DFT results

YCl2 + Br⁺ + 2e⁻ channel in the electron ionization of gas-phase YCl2Br by ωB97M-V//ωB97X-D3(BJ) (remark: not checked against measurements) => thermochemical threshold energy at 0 K 16.32 eV
gas-phase dissociative electron attachment e⁻ + HfCl2(NMe2) → HfCl(NMe2) + Cl⁻ by B2GP-PLYP-D3(BJ)//ωB97X-D3(BJ) (remark: not checked against measurements; the spin-orbit correction may lower a closed shell slightly too much) => thermochemical threshold energy at 0 K 1.71 eV
gas-phase ion-pair formation e⁻ + Pt(CO)2(NCMe) → Pt(CO)2⁻ + MeCN⁺ + e⁻, NCMe: acetonitrile by B2GP-PLYP-D3(BJ)//ωB97X-D3(BJ) (remark: not checked against measurements) => thermochemical threshold energy at 0 K 11.64 eV
the gas-phase dissociative ionization e⁻ + BMe2(OtBu) → BMe(OtBu)⁺ + CH3 + 2 e⁻ by B2GP-PLYP-D3(BJ)//ωB97X-D3(BJ) (remark: not checked against measurements) => thermochemical threshold energy at 0 K 9.32 eV
gas-phase dissociative ionization e⁻ + Al(allyl)2 → Al(allyl) + allyl⁺ + 2 e⁻ by CCSD(T)//ωB97X-D3(BJ) (remark: not checked against measurements) => thermochemical threshold energy at 0 K 9.26 eV
electron-induced cleavage of a free GaF3(CO) molecule into neutral GaF3, the CO⁺ fragment ion and 2 outgoing electrons by CCSD(T)//ωB97X-D3(BJ) (remark: not checked against measurements) => thermochemical threshold energy at 0 K 14.50 eV
NbOBr + Br⁺ + 2e⁻ channel in the electron ionization of gas-phase NbOBr2 by B2GP-PLYP-D3(BJ)//ωB97X-D3(BJ) (remark: not checked against measurements) => thermochemical threshold energy at 0 K 15.95 eV
the gas-phase ion-pair formation e⁻ + C2HF → C2H⁺ + F⁻ + e⁻, parent molecule: fluoroacetylene by ωB97M-V//ωB97X-D3(BJ) (remark: not checked against measurements) => thermochemical threshold energy at 0 K 13.84 eV
the gas-phase dissociative ionization e⁻ + HfEt(NMe2)2 → HfEt(NMe2)⁺ (rearranged) + NMe2 + 2 e⁻ by r2SCAN-D4//ωB97X-D3(BJ) (remark: not checked against measurements) => thermochemical threshold energy at 0 K 9.51 eV
F⁻ production by DEA to gas-phase AlF2(NH2) with AlF(NH2) as the neutral fragment by B2GP-PLYP-D3(BJ)//ωB97X-D3(BJ) (remark: not checked against measurements) => thermochemical threshold energy at 0 K 3.38 eV
gas-phase dissociative electron attachment e⁻ + ZnMe(NiPr2) → ZnMe + NiPr2⁻ by ωB97M-V//ωB97X-D3(BJ) (remark: not checked against measurements) => thermochemical threshold energy at 0 K 2.37 eV
the gas-phase ion-pair formation e⁻ + CHBr → CH⁺ + Br⁻ + e⁻ by B2GP-PLYP-D3(BJ)//ωB97X-D3(BJ) (remark: not checked against measurements; a ground state's spin is unsure) => thermochemical threshold energy at 0 K 10.79 eV
the gas-phase dissociative electron attachment e⁻ + IrCp(C2Me2)(CO) → IrCp(CO)⁻ + MeC≡CMe, C2Me2: 2-butyne by ωB97M-V//ωB97X-D3(BJ) (remark: not checked against measurements) => thermochemical threshold energy at 0 K 0.93 eV
gas-phase ion-pair dissociation e⁻ + FeCl2(CO)4 → FeCl(CO)4⁺ + Cl⁻ + e⁻ by ωB97M-V//ωB97X-D3(BJ) (remark: not checked against measurements; a ground state's spin is unsure) => thermochemical threshold energy at 0 K 7.09 eV
gas-phase dissociative ionization e⁻ + SeHPh → SePh + H⁺ + 2 e⁻ by r2SCAN-D4//ωB97X-D3(BJ) (remark: not checked against measurements) => thermochemical threshold energy at 0 K 16.59 eV
CF3CFCF + F⁺ + 2e⁻ channel in the electron ionization of gas-phase C3F6, parent molecule: hexafluoropropene by CCSD(T)//ωB97X-D3(BJ) => thermochemical threshold energy at 0 K 22.72 eV
gas-phase dissociative electron attachment e⁻ + BMe2(SiCl3) → BMe2⁻ + SiCl3 by PBE0-D3(BJ)//ωB97X-D3(BJ) (remark: not checked against measurements) => thermochemical threshold energy at 0 K 3.81 eV
the gas-phase dissociative ionization e⁻ + Hf(SiCl3)Cl3 → HfCl3 + SiCl3⁺ + 2 e⁻ by B2GP-PLYP-D3(BJ)//ωB97X-D3(BJ) (remark: not checked against measurements) => thermochemical threshold energy at 0 K 10.71 eV
O⁻ production by DEA to gas-phase Nb(O)H with NbH as the neutral fragment by CCSD(T)//ωB97X-D3(BJ) (remark: not checked against measurements; some of this molecule's thresholds have a large triples correction) => thermochemical threshold energy at 0 K 6.37 eV
GaCl2(OH2) + Cl⁺ + 2e⁻ channel in the electron ionization of gas-phase GaCl3(OH2) by CCSD(T)//ωB97X-D3(BJ) (remark: not checked against measurements) => thermochemical threshold energy at 0 K 17.28 eV
GeI + Br⁺ + 2e⁻ channel in the electron ionization of gas-phase GeBrI by CCSD(T)//ωB97X-D3(BJ) (remark: not checked against measurements) => thermochemical threshold energy at 0 K 14.96 eV
the gas-phase dissociative ionization e⁻ + SiH2(OMe) → SiH(OMe)⁺ + H + 2 e⁻ by PBE0-D3(BJ)//ωB97X-D3(BJ) (remark: not checked against measurements) => thermochemical threshold energy at 0 K 10.68 eV
gas-phase dissociative electron attachment e⁻ + Ga(NMe2)3 → Ga(NMe2)2⁻ + NMe2 by r2SCAN-D4//ωB97X-D3(BJ) (remark: not checked against measurements) => thermochemical threshold energy at 0 K 1.28 eV
reaction HOCl(g) + e⁻ → OH⁺(g) + Cl(g) + 2e⁻ by PBE0-D3(BJ)//ωB97X-D3(BJ) (remark: not checked against measurements) => thermochemical threshold energy at 0 K 15.27 eV